Simulation summary

Task: estimate the HSE06 hybrid DFT result for Ti4N3O (space group Cmmm).
Answer: computed VBM–CBM gap 0.0 eV